First-principles data

| Crystal | Space group | Case | Method | Remark | Common logarithm of the equilibrium pair formation constant at 100 °C (pairs over the product of unbound solutes, each normalised per host atom, at infinite dilution) | Common logarithm of the equilibrium pair formation constant at 400 °C (pairs over the product of unbound solutes, each normalised per host atom, at infinite dilution) |
|---|---|---|---|---|---|---|
| copper | #225 | C-N interstitial pair, periodic simulation cell of 108 sites | PBEsol on rescaled r2SCAN geometries | not checked against measurements; may not be converged with the k-mesh; only an order of magnitude, with no vibrational entropy | 2.5 | 1.9 |